Calculations on AlB₄P₃As₂ (R3m, no. 160) (at 1.5 GPa) with r²SCAN yield a relative change in volume ΔV/V0 of -1.113 %. With HSE06+D3, we obtain for C₅N₄ (R3c, no. 161) (at 1.5 GPa) a relative change in volume ΔV/V0 of -11.93 %.